| crystal | symmetry | case | functional | result |
|---|---|---|---|---|
| V4Mn3CdO12 | C2/m | - | PBE+U | magnetic moment per atom 0.25 μB/atom |
| CoMnV2 | P4/mmm | - | PBEsol | magnetic moment per atom 0.39 μB/atom |
| Ca2SbPS6 | Fm-3m | - | r2SCAN | calculated band gap 0.00 eV |
| Al7Cu3Ni2Ru2 | P4mm | - | r2SCAN | density of electronic states g(E) within roughly 0.4 eV on either side of the Fermi level 0.278 states/eV per atom |
| ZrSnSe4 | I-4 | +3% biaxial (001) strain at constant perpendicular cell length | PBE | electron band mass 0.66 m₀ |
| Sn3Si5 | P-43m | on the lattice of Si5Ge3 | B3LYP | calculated lowest direct bandgap 1.555 eV |
| Zn4HgS5 | R3m | -0.5% uniaxial strain parallel to [1-100] | PBEsol | strain energy 0.153 meV atom⁻¹; uniaxial stress σ (positive in tension) -0.391 GPa |
| AlBN2 | R3m | biaxial ε∥ = +2%, (0001) plane | SevenNet-l3i5 (machine-learned potential) | volume 8.7 Å3/atom |
| Bi2Sb2STe5 | Pm | +1.5% uniaxial strain along [100] | PBE+D3(BJ) | longest Bi–neighbour distance in the first coordination sphere 3.256 Å; average Poisson strain -0.516 % |
| Cu2OSe | P-4m2 | biaxial ε∥ = -1.6%, (001) plane | PBE | (001) out-of-plane strain 1.371 % |
| PdIrFe2 | P4/mmm | - | RPBE | maximum site-projected spin moment 2.863 μ_B |
| SnHfSrBaO6 | P42/mmc | - | PBEsol | calculated band gap 3.41 eV |
| Al2Li3Sb2 | C2/m | - | PBEsol | formation enthalpy -0.09 eV per atom |
| TiTaRu2 | Fm-3m | - | PBEsol | mean Fermi velocity ⟨vF⟩ 3.550 10⁵ m/s; polycrystalline shear modulus in the Voigt-Reuss-Hill approximation 80.49 GPa; Hill Young's modulus EH 218.5 GPa; c11 340.6 GPa; c12 212.8 GPa; c44 93.92 GPa |
| hexagonal barium diiodide | - | - | WC | calculated band gap 3.32 eV |
| Cu8HfSc3 | R3m | lattice parameters set to Sc3HfIr8 values | r2SCAN | calculated band gap 0.00 eV |